DFT results

Task: estimate the GGA-PBEsol result for monoclinic ordered Ge0.75Si0.25 (Cm).
Answer: cell volume per atom 22.2 Å3/atom

Task: estimate the GGA-PBE result for rhombohedral SnZnO2 (R3m).
Answer: volumetric mass density 5.518 g/cm^3, mean NN distance 2.093 Å, cell parameter a 3.342 Å, cell parameter along the c axis 20.17 Å and ⟨d⟩ from the Sn site to its 4 NNs 2.430 Å

Q: What does GGA-PBE give for monoclinic Ga2AlN3 (Cc)?
A: The cell volume per atom is 11.4 Å3/atom.

Task: estimate the rev-vdW-DF2 result for K4BiSbO5 (Amm2).
Answer: formation enthalpy -1.47 eV atom⁻¹

Task: estimate the SevenNet-0 (machine-learned potential) result for Hf2ZrGeO8 (P-42m).
Answer: cell volume per atom 11.0 Å3/atom

Task: estimate the r²SCAN result for tetragonal Cr2HF (P-4m2) (external pressure of 6 GPa) (remark: not the ground state).
Answer: average DOS within approximately ±0.2 eV of the Fermi level 0.657 states/eV per atom, electron spin polarization in an energy window around EF 55.31 % and highest spin magnetic moment among all atomic sites 2.686 μ_B

Task: estimate the LDA result for cubic KMo2O4 (Fd-3m) (remark: not the ground state).
Answer: net magnetic moment μ 0.23 Bohr magnetons per atom

Q: What does HSE06 give for ScAlO3 perovskite (Pnma)?
A: The calculated band gap is 6.66 eV.

Task: estimate the GGA-PBE result for orthorhombic WTa3O8 (Pmmm) (-0.8% uniaxial strain parallel to [100]).
Answer: longest Ta bond length in the first coordination shell 2.081 Å and strain averaged over the two transverse directions 0.220 %

Task: estimate the PET-OMat-S (machine-learned potential) result for hexagonal Ca5ZnO6 (P-6m2) ((0001)-plane biaxial strain: -1.5%).
Answer: cell volume per atom 15.7 Å3/atom

Q: What does r²SCAN give for trigonal ordered Sn0.375Si0.125Ge0.5 (P3m1) (remark: doubtful: it includes the strain energy of another functional's geometry)?
A: The formation enthalpy is 0.09 eV atom⁻¹.

Q: What does LDA give for tetragonal CaAu2Si2 (I4/mmm)?
A: The average DOS within approximately ±0.2 eV of the Fermi level is 0.281 states/eV per atom.